DFT results

crystal	space group	system	theory	result
monoclinic Na4MgAlAs3	P2_1/c	-	r2SCAN meta-GGA	G-modulus 25 GPa; tensile modulus 62 GPa
orthorhombic Fe2RuTe3Se3	Pmn2_1	gap: HSE06, wavelength: 365, period: 100, width: 27, height: 150	r2SCAN+rVV10 with the gap of HSE06, with independent particles	optical constant n of the film at a wavelength of 365 nm 4.01; extinction coefficient k of the film at 365 nm 2.50
tetragonal Ba4SrO5	I4/mmm	-	HSE06 hybrid DFT	theoretical direct band gap 3.42 eV; density ρ 5.83 g/cm3; formation energy with respect to competing phases 18 meV/atom
orthorhombic LuBiTeO6	P2_12_12_1	-	r2SCAN meta-GGA	mean atomic volume 13.4 A^3/atom